Calculations on Cu2BeSnSe4 [I-4] (at 600 K) with r²SCAN yield a median MFP of heat-carrying phonons of 54 nm, a median group velocity v<sub>g</sub> of the heat carriers of 2.2 km/s and a thermal-conductivity-weighted median phonon lifetime of 19 ps.